{"formula": "aqueous oxidation of the Si-Sb bond of SiH2(OH)-SbH2 (a cluster model of antimony-doped silicon) by H2O2", "case": "3 additional explicit water molecules, 1 M etchant, single-step oxidation, alternative to the lowest pathway found", "xc": "LC-ωPBE-D3(BJ)/SMD//B3LYP-D4", "remark": "this method missed its lab check", "overall free-energy barrier ΔG‡ (25 °C, largest climb from the reactants or any earlier minimum) [kJ mol⁻¹]": 112.5}
{"formula": "a regular Si-N bond near the interface of nitrided SiO2 on Si(001)", "case": "1.5 Å into the amorphous SiO2 from interface 1, total charge 0, reaction: Si-N + H2 → Si-H + H-N", "xc": "r2SCAN+rVV10", "remark": "one path at one site in one model; may include a change elsewhere in the stack; not checked against measurements", "transition-state energy relative to the isolated neutral site and gas-phase H2 [eV]": 2.22, "energy change from the isolated neutral site and gaseous H2 to the final state [eV]": 0.46}
{"formula": "gas-phase dissociative ionization e⁻ + InMe2(NC4H8) → InMe(NC4H8)⁺ + CH3 + 2 e⁻", "case": "ligand: pyrrolidino", "xc": "r2SCAN-D4//ωB97X-D3(BJ)", "remark": "not checked against measurements", "thermodynamic threshold energy at 0 K [eV]": 8.53}
{"formula": "wurtzite Al0.75Sc0.25N with Y on 8.33% of the cation sites", "case": "(0001) film at 0% biaxial strain, one quasi-random Al32Sc12Y4N48 cell", "xc": "r2SCAN+rVV10", "remark": "this method missed its lab check", "thickness-extensional coupling factor squared, k_t² [%]": 17.6}
{"formula": "clean (110) facet of W", "case": "Mo(CO)6 adsorbed on a full inhibitor layer of butyl(dimethylamino)dimethylsilane (bound by SiMe2(nBu)(NMe2) → SiC8H20N* + ½ H2; 2.0 per nm²), 1.48 nm² periodic slab model", "xc": "r2SCAN+rVV10", "remark": "it binds more strongly between the inhibitors", "d(O_mol···H_inh), shortest [angstrom]": 2.52, "precursor Mo height above the top non-hydrogen atom of the undisturbed layer [angstrom]": 0.1, "total Bader charge of the adsorbed molecule [e]": -0.09}
{"formula": "gas-phase formation of TaBr4Cl and SiBrCl3 from TaBr5 and SiCl4 via ligand exchange", "xc": "ωB97M-V//ωB97X-D3(BJ)", "remark": "not checked against measurements", "molar reaction enthalpy Δ_rH at T = 298 K [kJ mol⁻¹]": 2.9, "reaction Gibbs free energy (T = 100 °C, p = 1 bar) [kJ mol⁻¹]": -4.5, "reaction Gibbs free energy (T = 200 °C, p = 1 bar) [kJ mol⁻¹]": -6.5, "reaction Gibbs free energy (T = 300 °C, p = 1 bar) [kJ mol⁻¹]": -8.7, "reaction Gibbs free energy (T = 400 °C, p = 1 bar) [kJ mol⁻¹]": -10.8}
{"formula": "short-circuited Pt(111)/wurtzite Al0.67Sc0.33N(0001)/Pt(111) capacitor", "case": "8 cation planes thick, ordered alloy with zigzag chains of the rarer cation, fcc Pt strained to fit the film, abrupt single-domain model, with Mg in place of all the outermost cations at its top interface, polarized toward the top interface, polarity named as it started, planes counted from the interface that the polarization points away from", "xc": "r2SCAN+rVV10", "remark": "not checked against measurements; the film didn't stay uniform, so its phase and any polarization are only the starting ones", "layer-resolved density of states at E_F for cation layer 1 [per eV per cation]": 0.020, "layer-resolved density of states at E_F for cation layer 2 [per eV per cation]": 0.0028, "layer-resolved density of states at E_F for cation layer 3 [per eV per cation]": 0.00032, "layer-resolved density of states at E_F for cation layer 4 [per eV per cation]": 6e-05, "layer-resolved density of states at E_F for cation layer 5 [per eV per cation]": 0.00013, "layer-resolved density of states at E_F for cation layer 6 [per eV per cation]": 0.00028}
{"formula": "surface decomposition of SiClF2* to SiClF* + F* on the Si termination of TaSi2(10-12)", "xc": "harmonic transition-state theory on r2SCAN+rVV10//rev-vdW-DF2", "remark": "the same calculation in rev-vdW-DF2 missed its lab check on barriers; a lower minimum than the products' lies just after the saddle", "log10 k_b (s⁻¹ per site, unit coverages) at 300 °C": 13.1}
{"formula": "gaseous RuF(CO)3⁻", "case": "anion of: tricarbonylfluororuthenium", "xc": "ωB97M-V//ωB97X-D3(BJ)", "GS spin multiplicity": 1}
{"formula": "bare a-InGaZnO4", "case": "C atom (in C6H15O3Si; bonded to 2 H, O and C; one of 3 alike) of reacted Si(OEt)4 (split into C6H15O3Si (on O and Zn) and C2H5O (on Zn)), coverage = 0.86/nm2", "xc": "r2SCAN ΔSCF on r2SCAN+rVV10 geometries", "remark": "its lab check passed, but had no case like this; one small patch, and a learned potential made the glass; other products may be lower", "BE(C 1s) relative to E_vac of the surface prior to adsorption (single-line experimental calibration) [eV]": 292.54}
{"formula": "ZrN (zirconium(III) nitride)", "sg": "No. 225", "case": "vacancy-mediated migration of molybdenum, substituting for Zr, as a complex with a vacant Zr site", "xc": "optB86b-vdW on r2SCAN geometries", "remark": "the same calculation in r2SCAN missed its lab check", "Q at fixed vacancy concentration [eV]": 3.84}
{"formula": "splitting of surface-bound Mo((CH3)3CN)Cl2 into surface-bound MoCl2 and (CH3)3CN on molybdenum(110)", "xc": "harmonic transition-state theory on rev-vdW-DF2", "remark": "this method missed its lab check on barriers", "log10 k_b (s⁻¹ per site, unit coverages) at 300 °C": 0.1}
{"formula": "wurtzite aluminium nitride", "sg": "No. 186", "case": "boron replacing aluminum, μ_tot(q = +1) = 1 μB, μ_tot(q = 0) = 0 μB", "xc": "DD-r2SCAN", "configuration-coordinate difference ΔQ between the q = +1 and q = 0 equilibrium geometries [amu^½ Å]": 3.11, "peak atomic displacement for the +1/0 charge-state pair [angstrom]": 0.51}
{"formula": "wurtzite cadmium(II) selenide", "sg": "No. 186", "case": "gadolinium replacing cadmium, for atomic reservoirs at Δμ(Gd) = 0 eV and Δμ(Cd) = 0 eV, zero being the pure element", "xc": "r2SCAN+rVV10 with HSE06 band edges", "remark": "the guest's 4f shell is frozen; not checked against measurements", "energy of formation for net charge +1 with the electron chemical potential at the VBM [eV]": -3.75, "formation energy ΔE_f with the Fermi level at the center of the bandgap [eV]": -2.96}
{"formula": "7 at.% F-doped silica glass (SiOF) modeled as Si36F8O68", "case": "one H2O molecule, lowest-energy site in one cell, centered 2.85 Å from the nearest atom of the pristine glass, shortest contact H–F 1.93 Å", "xc": "PBE0-D3(BJ) on r2SCAN+rVV10 geometries", "remark": "not checked against measurements; the glass is a bond-switching model", "incorporation energy E_inc (free-gas reference, negative means bound) [eV]": -0.42}
{"formula": "Ir (iridium)", "sg": "No. 225", "case": "under [100] uniaxial tensile stress", "xc": "PBEsol", "remark": "the same calculation in r2SCAN missed its lab check; in r2SCAN an instability sets in before the peak", "tensile σ_ideal (first true-stress peak) [GPa]": 53.0}